Calculated properties

Q: What does DFT-PBEsol give for ZnTe?
A: The Hill-averaged shear modulus G$_{H}$ is 24.46 GPa, the Hill Young's modulus E$_{H}$ is 63.26 GPa, the C$_{11}$ is 72.10 GPa, the C$_{12}$ is 40.35 GPa and the C$_{44}$ is 32.69 GPa.
Measurements on ZnTe (F-43m) find a shear modulus of 23.5 GPa, a Young's modulus of 60 GPa (polycrystal, 298 K), a C11 of 71.1 GPa (B3, single crystal, 295 K), a C12 of 40.7 GPa (300 K) and a C44 of 30.8 GPa (cubic).